{"compound": "LaNiCuSi2", "space_group": "P4/nmm, No. 129", "system": "biaxially strained by +1.5% in the (001) plane", "method": "r2SCAN", "volume [Å³ per atom]": 16.8}